Simulation summary

formula & space group & functional & DOS at the Fermi level [per eV per atom] \\
\hline
Zr4GaGe & I422 & r²SCAN & 0.72 \\